First-principles data

formula & space group & case & functional & remark & result & measured \\
\hline
rhombohedral Cr2Se3 & R-3 & neutral Se interstitial, 30-atom cell & DFT (PBE) & - & maximum host-atom displacement 0.700 angstrom & - \\
hcp Al & P63/mmc & - & DFT (PBEsol) & - & density of states N(E) averaged over approximately EF ± 0.4 eV 0.410 states/eV per atom & - \\
GaAl2P3 & P3m1 & (11-20) surface, 5.8 Å film & r2SCAN meta-GGA & - & γ_surf 1.06 J/m^2 & - \\
wurtzite CdS (10-10) & P6_3mc, no. 186 & 18.2 Å film & DFT (PBE) & - & ⟨dNN⟩ 2.532 angstrom; height difference between the highest and lowest nuclei in the film 16.17 angstrom; minimum interatomic distance 2.436 angstrom & - \\
B1 Cs1 Se3 (001) & P2_1/c, no. 14 & 12.2 Å film & DFT (PBE) & - & ⟨dNN⟩ 2.370 angstrom; height difference between the highest and lowest nuclei in the film 12.17 angstrom; minimum interatomic distance 1.885 angstrom & - \\
TiC & P63/mmc & (10-10) surface, 6.2 Å film & vdW-DF-cx & - & workfunction 3.45 eV & TiC (Fm-3m): work function 3.35 eV (thermionic emission) \\
C1 N1 Zr2 (10-10) & R-3m, no. 166 & 4.7 Å film & DFT (PBE) & - & ⟨dNN⟩ 2.117 angstrom; height difference between the highest and lowest nuclei in the film 4.719 angstrom; minimum interatomic distance 2.013 angstrom & - \\
S1 Te1 W1 & Pm, no. 6 & 2D sheet, 1 layer & PET-MAD-S 1.6 (machine-learned potential) & doubtful: it includes the strain energy of another functional's geometry & enthalpy of formation -0.40 eV per atom & - \\
B2 C1 Te1 & R3m, no. 160 & - & rVV10 & - & density of states N(E) averaged over approximately EF ± 0.4 eV 0.213 states/eV per atom & - \\
C5 Hf3 N3 Nb5 & Amm2, no. 38 & - & PET-MAD-S 1.6 (machine-learned potential) & - & enthalpy of formation -1.13 eV per atom & - \\
CdHgZnTe3 & Imm2 & (010) surface, 6.9 Å film & HSE06@PBE & - & calculated band-gap energy 1.81 eV & - \\
demicheleite-(Cl) (BiSCl) & Pnma, no. 62 & As dopant on a S site (As_S), 1 in 8 & PBE+D3(BJ) & doubtful: the moment doesn't fit the electron count, so bands are partly filled on this k-mesh & total spin magnetic moment of the cell 0.705 Bohr magnetons; maximum site-projected spin moment 0.142 Bohr magnetons & - \\